Simulation summary

| formula | space group | case | theory | remark | result |
|---|---|---|---|---|---|
| BiSeO₂ | Cm | - | r²SCAN+rVV10 | - | E_form -1.00 eV atom⁻¹ |
| Mn₃Se₂S | P6̄m2 | - | r²SCAN+rVV10 | - | net magnetic moment μ 0.00 μB/atom |
| (101) PbBiOF₃ surface | P4/nmm | - | r2SCAN | - | specific surface energy 0.34 J/m^2 |
| TiFe3As4 | Pm | - | r2SCAN | - | net magnetic moment μ 0.00 μB/atom |
| La₂V₅Sb₃ | Cmcm | - | r²SCAN+rVV10 | - | E_form -0.57 eV atom⁻¹ |
| Hf₂TaFe₈Al | P4̄m2 | - | revTPSS | - | D_calc 10.75 g/cm^3; Fermi-level density of states 0.67 per eV per atom |
| Cu3Nb2N3S | Pc | - | r²SCAN+rVV10 | - | D_calc 6.75 g/cm^3; E_hull (compound itself excluded from the hull) 168 meV/atom; cohesive energy 5.40 eV atom⁻¹ |
| CuGa₂Si₂N₅ | C2 | - | r2SCAN | - | net magnetic moment μ 0.00 μB/atom |
| (331) Fe₂TiSi surface | Fm3̄m | spin-paired calculation | r2SCAN | - | specific surface energy 3.34 J/m^2 |
| MnP₂ | Pnnm | - | r²SCAN+rVV10 | - | D_calc 4.82 g/cm^3; cohesive energy 3.95 eV atom⁻¹; Fermi-level density of states 0.271 per eV per atom |
| (011) Sn₂Ge surface | C2/m | - | r2SCAN | - | workfunction 4.54 eV |
| ThZr₅Ni₂ | P2₁/m | - | r2SCAN | - | D_calc 7.99 g/cm^3; E_hull (compound itself excluded from the hull) 31 meV/atom; cohesive energy 5.66 eV atom⁻¹; Fermi-level density of states 1.00 per eV per atom |
| YCoGa | Pnma | - | r2SCAN | - | net magnetic moment μ 0.00 μB/atom |
| InAlSe₂S | P6₁ | - | r²SCAN+rVV10 | - | net magnetic moment μ 0.00 μB/atom |
| Li₂ScGa | Fm3̄m | - | r2SCAN | - | net magnetic moment μ 0.00 μB/atom |
| La₂TiWS₆ | P2₁/m | - | r²SCAN+rVV10 | - | atomic volume 19.8 Å3/atom |
| K₃MnGa₂O₆(OH)₄ | Cm | - | r2SCAN | - | atomic volume 14.8 Å3/atom |
| Mg2B5 | P6/m | - | r2SCAN | - | D_calc 2.57 g/cm^3; cohesive energy 5.05 eV atom⁻¹; Fermi-level density of states 0.179 per eV per atom |
| Ba₃V₄Ag₃ | P2₁/m | - | r2SCAN | the magnetic order is undecided | net magnetic moment μ 0.36 μB/atom |
| SmFe₄Al₈ | P1 | double counting: fixed, kelvin: 600 | PBEsol+DMFT at 600 K with a fixed double counting | 4f levels left out | percentage of magnetic-ion-derived states at the poorer edge of the DMFT gap Eg, reported as 0 if Eg is zero or set by a wide band 0.00 % |
| Li₂CoP₄O₁₂ | P1̄ | - | HSE06 | - | atomic volume 13.5 Å3/atom |
| alpha-LaB₃O₆ | - | - | r²SCAN+rVV10 | - | modulus of rigidity 57.7 GPa; Young's modulus E 152 GPa |
| LiY₂ZrON₃ | R3m | - | r²SCAN+rVV10 | - | modulus of rigidity 74 GPa; Young's modulus E 190 GPa |
| epsilon-Ni₃N | - | - | r²SCAN+rVV10 | - | computed bandgap 0.00 eV |
| CdCr2SeS3 | Imm2 | - | r2SCAN | - | atomic volume 20.2 Å3/atom |
| (101̄1) double hexagonal close-packed FeH surface | - | - | r2SCAN | - | specific surface energy 1.35 J/m^2 |
| SiB₂CS₂ | R3m | - | diffusion Monte Carlo on cohesion (with LDA's fixed nodes) | - | DMC cohesive energy 5.46 eV atom⁻¹ |
| Zn₃AlSb₃ | P6̄m2 | - | r²SCAN+rVV10 | - | D_calc 5.66 g/cm^3; E_hull (compound itself excluded from the hull) 232 meV/atom; cohesive energy 2.32 eV atom⁻¹; Fermi-level density of states 0.21 per eV per atom |
| Cu₂SnPS₄F | C2 | - | r²SCAN+rVV10 | - | E_form -0.70 eV atom⁻¹ |
| CuCo₂FeO₅ | C2/m | - | r²SCAN+U | - | E_form -1.21 eV atom⁻¹ |
| BeMn₈SiB₁₀O₂₄Te₂ | P4̄ | - | r²SCAN+U | - | maximum local moment m_max 4.09 μ_B; magnetic polarization J 0.00 T; energy of the lowest non-ferromagnetic order relative to the ferromagnetic state -20 meV per magnetic atom |
| Cu₅Si₃ | I4/mmm | - | r2SCAN | - | E_form 0.10 eV atom⁻¹ |